{"compound": "Li₂Dy₃Ga₉", "space_group": "Immm", "method": "r²SCAN", "remark": "4f moments left out", "magnetic moment [Bohr magnetons per atom]": 0.00}
{"compound": "stannite Cu₂ZnGeTe₄", "method": "r²SCAN", "magnetic moment [Bohr magnetons per atom]": 0.00}